Simulation summary

| crystal | symmetry | theory | minimum optical phonon frequency ω_min at the Γ point (imaginary modes negative) [cm⁻¹] |
|---|---|---|---|
| hexagonal GaInO3 | P63/mmc, #194 | PET-MAD-S 1.6+D3(BJ) (machine-learned potential) | 88.79 |
| Se2SrTa | P-6m2, #187 | DFT (PBEsol) | -46.33 |